Computed values

Formula & Symmetry & Theory & Volume [Å^3/atom] \\
\hline
AuPd2Zn & P4/mmm & rMS-RPBEl & 15.1 \\